Computed values

DFT (r2SCAN) gives Co$_{2}$Pt$_{5}$Ir$_{3}$Si$_{5}$ (R3m, rhombohedral) a calculated bandgap energy of 0.0 eV.
DFT (r2SCAN) gives K2Cd2STeSe (Cm) (+1.5% biaxial strain in the (001) plane) a calculated bandgap energy of 1.8 eV.
HISS+SOC predicts that BaCa2Ag3O6 (C2/m) (on the lattice of BaSr2Ag3O6) has a calculated bandgap energy of 0.0 eV.
Experimentally, unstrained Sr2Ta2O7 (Cmcm) has a band gap of 4.6 eV (powder). DFT (PBEsol) gives Sr$_{2}$Ta$_{2}$O$_{7}$ (C2/m, monoclinic) (on the lattice of Sr2Bi2O7) a calculated bandgap energy of 4.2 eV.
DFT (PBEsol) gives InGa$_{6}$As$_{7}$ (R3, rhombohedral) a calculated bandgap energy of 0.3 eV.
DFT (r2SCAN) gives NpOSe (P4/nmm) (+1.6% uniaxial strain along [100]) (remark: doubtful: the run may have ended in a false, metastable or unconverged electronic or spin state) a calculated bandgap energy of 0.0 eV.
DD-r2SCANH gives Li$_{2}$TlAsS$_{4}$ (I$\bar{4}$2m, tetragonal) (+1.5% biaxial strain in the (100) plane, other dimensions held) a calculated bandgap energy of 2.9 eV.
DFT (LDA) gives Pb$_{2}$CdTe$_{3}$ (I4/mmm, tetragonal) (on the lattice of Hg2CdTe3) a calculated bandgap energy of 0.0 eV.